Computed values

crystal & system & theory & remark & EB(Ti 2p3/2) (EF = 0, calibrated to one experimental line) [eV] \\
\hline
clean TiN(100) surface & surface Ti atom (bonded to 5 N, and to Cl of the adsorbate; 0.1 Å below the adsorbate-free surface's top heavy atom; one of 3 alike) beside the adsorbed product of the step HfCl4 → HfCl3* + Cl*, coverage 0.86 × 10¹⁴ cm⁻² & RPBE ΔSCF on r2SCAN+rVV10 geometries & its lab check passed, but had no case like this; the program warned about the relaxation's electronic state; its calibration, in a metal, may not carry over; the product may have lower forms & 454.75 \\